Computed values

At the HSE06 level, orthorhombic neodymium metaphosphate in C222_1, no. 20 shows an electronic permittivity of 2.58, a refractive index of 1.61, a birefringence of 0.052, a reflectance below the gap of 0.054 and an electronic polarisability of 14.5 Å³ per formula unit.

According to HSE06, SrPtF6 in R-3m has an electronic permittivity of 2.60, a refractive index of 1.61, a birefringence of 0.096, a reflectance below the gap of 0.055 and an electronic polarisability of 8.83 Å³ per formula unit.

According to HSE06, monoclinic ScSbSe3 in P2_1/m, no. 11 has an electronic permittivity of 8.94, a refractive index of 2.99, a birefringence of 0.678, a reflectance below the gap of 0.249 and an electronic polarisability of 22.8 Å³ per formula unit.

According to r²SCAN, Ge2ON2 in Imm2 has an electronic permittivity of 3.87, an ionic permittivity of 3.43, a refractive index of 1.97, a birefringence of 0.143, a reflectance below the gap of 0.106 and an electronic polarisability of 8.04 Å³ per formula unit. When Ge2ON2 (phase not stated) is measured, the refractive index is 1.8 (film, GeO2 layer nitrided by long ammonia anneal).

According to HSE06, triclinic PtAuF6 in P-1, no. 2 has an electronic permittivity of 3.29, a refractive index of 1.81, a birefringence of 0.189, a reflectance below the gap of 0.084 and an electronic polarisability of 11.6 Å³ per formula unit.

According to r²SCAN, Lu3TaO7 in Cmcm (remark: has imaginary modes) has an electronic permittivity of 4.43, a refractive index of 2.11, a birefringence of 0.013, a reflectance below the gap of 0.127, an electronic polarisability of 17.5 Å³ per formula unit and a highest polar longitudinal frequency of 812 cm-1.

According to HSE06, orthorhombic Gd3ScO6 in Cmc2_1, no. 36 has an electronic permittivity of 3.96, a refractive index of 1.99, a birefringence of 0.045, a reflectance below the gap of 0.110 and an electronic polarisability of 16.7 Å³ per formula unit.

According to HSE06, Sc2V2O7 in Fd-3m has an electronic permittivity of 5.81, a refractive index of 2.41, a birefringence of 0.000, a reflectance below the gap of 0.171 and an electronic polarisability of 16.7 Å³ per formula unit.

At the HSE06 level, fairfieldite (Ca2Mn(PO4)2·2H2O) shows an electronic permittivity of 2.71, a refractive index of 1.65, a birefringence of 0.020, a reflectance below the gap of 0.060 and an electronic polarisability of 16.7 Å³ per formula unit. Measurements on it find a refractive index of 1.644 (fairfieldite, at 589 nm, single tabulated value).

At the r2SCAN+U and HSE06 level, monoclinic MgMoF5 in C2/c, no. 15 (remark: has imaginary modes) shows an electronic permittivity of 2.22, a refractive index of 1.49, a birefringence of 0.022, a reflectance below the gap of 0.039, an electronic polarisability of 6.52 Å³ per formula unit and a highest polar longitudinal frequency of 709 cm-1.

At the HSE06 level, monoclinic STPP in C2/c, no. 15 shows an electronic permittivity of 2.19, a refractive index of 1.48, a birefringence of 0.030, a reflectance below the gap of 0.038 and an electronic polarisability of 15.7 Å³ per formula unit. As measured, Na5P3O10 (β) has a refractive index of 1.477 (at 589 nm, middle principal value).

At the HSE06 level, orthorhombic lanthanum vanadite in Imma, no. 74 shows an electronic permittivity of 5.15, a refractive index of 2.27, a birefringence of 0.148, a reflectance below the gap of 0.151 and an electronic polarisability of 8.39 Å³ per formula unit.

According to HSE06, NaNbO2F2 in P21/c has an electronic permittivity of 3.05, a refractive index of 1.75, a birefringence of 0.259, a reflectance below the gap of 0.074 and an electronic polarisability of 7.72 Å³ per formula unit.

At the HSE06 level, Cs2HgF4 in I4/mmm shows an electronic permittivity of 2.42, a refractive index of 1.56, a birefringence of 0.006, a reflectance below the gap of 0.047 and an electronic polarisability of 12.0 Å³ per formula unit.

According to r²SCAN, orthorhombic AgSnAsS4 in Imma, no. 74 (remark: has imaginary modes) has an electronic permittivity of 9.84, a refractive index of 3.14, a birefringence of 0.214, a reflectance below the gap of 0.267, an electronic polarisability of 27.7 Å³ per formula unit and a highest polar longitudinal frequency of 333 cm-1.

According to r²SCAN, orthorhombic calcium zirconium oxide in Cmcm, no. 63 (remark: has imaginary modes) has an electronic permittivity of 4.25, a refractive index of 2.06, a birefringence of 0.024, a reflectance below the gap of 0.120, an electronic polarisability of 8.13 Å³ per formula unit and a highest polar longitudinal frequency of 752 cm-1. Measurements on CaZrO3 (orthorhombic perovskite, Pnma) find a refractive index of 2.06 (at 589 nm, greatest principal value).